{"formula": "diamond cubic Si", "case": "Pt_Si-H_i, spin state with total moment 1 μB for defect charge 0 and 0 μB for defect charge -1", "xc": "HSE06", "remark": "the spin is unsure", "mass-weighted atomic displacement between the relaxed 0 and -1 charge states [amu^½ Å]": 2.95, "largest atomic displacement between the 0 and -1 charge states [Å]": 0.27}
{"formula": "interstitial O2 molecule in amorphous In-Ga-Zn oxide (In:Ga:Zn = 2:1:1)", "case": "Fermi energy at the conduction band edge, relative to gaseous O2", "xc": "HSE06", "remark": "a learned potential made the glass; not checked against measurements, and a related check on crystals missed; without dispersion", "σ(E_f) across void-adjacent sites for q = 0 [eV]": 0.56, "σ(E_f) across void-adjacent sites for q = -1 [eV]": 0.31, "σ(E_f) across void-adjacent sites for q = -2 [eV]": 0.32}
{"formula": "the gas-phase reaction Zr(NHEt)(NMe2)3 → ZrH(NMe2)3 + HN=CHMe", "xc": "transition-state theory on ωB97M-V//PBE0-D3(BJ)", "remark": "not checked against measurements; the saddle lies below the separated products", "log10 of the high-pressure-limit rate constant in s⁻¹ at 200 °C": -5.3, "log10 of the high-pressure-limit rate constant in s⁻¹ at 300 °C": -2.1, "log10 of the high-pressure-limit rate constant in s⁻¹ at 400 °C": 0.1}
{"formula": "gaseous NFBr2⁻", "case": "doublet, much stretched, anion of: dibromofluoroamine", "xc": "ωB97X-D3(BJ)", "N partial atomic charge (Hirshfeld) [e]": -0.08, "F partial atomic charge (Hirshfeld) [e]": -0.09, "lowest Br Hirshfeld atomic charge [e]": -0.74, "highest net charge on an individual bromine atom from Hirshfeld population analysis [e]": -0.09, "net Hirshfeld spin population at the N site": 0.68, "net Hirshfeld spin population at the F site": 0.08}